With rMS-RPBEl, we obtain for orthorhombic palladium lead sulfide (PdPbS) (Pca2_1) (remark: doubtful: it includes the strain energy of another functional's geometry) a formation energy of -0.25 eV per atom.
Calculations on rhombohedral niobium molybdenum sulfide (NbMoS4) (R3m) (superlattice with 2/2 periodicity) with r2SCAN+D3(BJ) yield a formation energy of -1.16 eV per atom.
Calculations on trigonal lanthanum zirconium cobalt germanide (LaZrCo2Ge2) (P-3m1) with DFT-r2SCAN yield a formation energy of -0.63 eV per atom.
Calculations on tetragonal Mg2Ag2AsP (P4/nmm) (superlattice with 2/2 periodicity) with DFT-r2SCAN yield a formation energy of -0.34 eV per atom.
With SOGGA, we obtain for tetragonal barium magnesium bismuth hydride (BaMgBiH) (P4/nmm) a formation energy of -0.65 eV per atom.
With DFT-r2SCAN, we obtain for orthorhombic Hf-Al compound Hf3Al (Pmmn) a formation energy of -0.23 eV per atom.
Calculations on monoclinic Cu2As2SeS (P2_1/c) (superlattice with 2/2 periodicity) with DFT-HSE06 (remark: doubtful: it includes the strain energy of another functional's geometry) yield a formation energy of -0.24 eV per atom.
Calculations on tetragonal Ti-Cr-W-Al compound Ti4CrWAl4 (P4/m) with PET-OMat-S (machine-learned potential) yield a formation energy of -0.14 eV per atom.
Calculations on tetragonal cesium barium antimonide (CsBaSb) (P4/nmm) with DFT-PBEsol yield a formation energy of -0.77 eV per atom.
Calculations on hexagonal Ni-Pd-Cd compound Ni3Pd3Cd2 (P-6m2) (superlattice with 1/1 periodicity) with rev-vdW-DF2 (remark: doubtful: it includes the strain energy of another functional's geometry) yield a formation energy of -0.03 eV per atom.
Calculations on orthorhombic Zr-Sn-Pt compound Zr2SnPt (Amm2) (superlattice with 1/1 periodicity) with MACE-MPA-0 (machine-learned potential) yield a formation energy of -0.73 eV per atom.
Calculations on hexagonal vanadium indium gallium carbide (V4InGaC2) (P-6m2) (superlattice with 3/3 periodicity) with MACE-MPA-0 (machine-learned potential) yield a formation energy of -0.46 eV per atom.
Calculations on orthorhombic molybdenum ruthenium platinum silicide (Mo2RuPtSi2) (Pmc2_1) (superlattice with 1/1 periodicity) with DFT-HSE06 yield a formation energy of -0.53 eV per atom.
Calculations on Ta4FeCo (I422) with DFT-r2SCAN yield a formation energy of -0.07 eV per atom.
With DFT-PBEsol, we obtain for tetragonal Ag-Au-In-Bi compound AgAu2InBi2 (P-4m2) a formation energy of -0.02 eV per atom.
With DFT-r2SCAN, we obtain for orthorhombic aluminum gallium telluride (AlGaTe3) (Pmm2) (superlattice with 2/2 periodicity) a formation energy of -0.46 eV per atom.